DFT results

Q: What does PBE+D3+SOC give for BaHg<sub>2</sub>As<sub>2</sub> (space group I4/mmm)?
A: The density of electronic states g(E) within roughly 0.2 eV on either side of the Fermi level is 0.364 states/eV per atom.

Task: estimate the revPBE result for TaMoS4 (space group P-6m2).
Answer: density of electronic states g(E) within roughly 0.2 eV on either side of the Fermi level 0.386 states/eV per atom